DFT results

formula; case; functional; remark; result
amorphous indium gallium zinc oxide with an atomic ratio of In:Ga:Zn = 2:3:1; "In atom (bonded to 5 O; to 4 O without the defect; 1.75 Å from the defect) at an O vacancy (charge +2; the missing O was bonded to 2 In and 1 Ga; nearest metals In at 1.7 Å, Ga at 2.1 Å, In at 2.5 Å, Ga at 2.8 Å and Zn at 3.0 Å)"; DFT (r2SCAN); "such values missed their lab check, which had only other elements; a learned potential made the glass; includes a lasting rearrangement of the glass"; "¹¹⁵In NMR quadrupolar coupling parameter C_Q 114 MHz; electric-field-gradient (EFG) asymmetry η 0.86"
In-Zn-O in the amorphous phase (In:Zn at. ratio 2:1); "In atom (bonded to 6 O; 3.95 Å from the defect) at an O vacancy holding one H (charge +1; as H on metal; the missing O was bonded to 3 In; nearest metals In at 2.1 Å, In at 2.2 Å, In at 2.5 Å, Zn at 3.1 Å and Zn at 3.1 Å)"; HSE06 on r²SCAN geometries; "such values missed their lab check, which had only other elements; a learned potential made the glass; the sign means little, as η is near 1"; ¹¹⁵In NMR quadrupolar coupling parameter C_Q -170 MHz
In-Zn-O in the amorphous phase (In:Zn at. ratio 5:1); "In atom (bonded to 6 O; 3.11 Å from the defect) at interstitial H (charge +1; as a hydroxyl; nearest metals In at 2.4 Å, In at 2.6 Å, Zn at 2.8 Å, In at 2.8 Å and In at 2.8 Å)"; HSE06 on r²SCAN geometries; "such values missed their lab check, which had only other elements; a learned potential made the glass"; ¹¹⁵In NMR quadrupolar coupling parameter C_Q -189 MHz